Calculated properties

Crystal & Space group & Theory & Hole mass (harmonic mean over directions) [m_e] \\
\hline
Al2 Mg3 S6 & R3 & DFT (r2SCAN) & 2.116 \\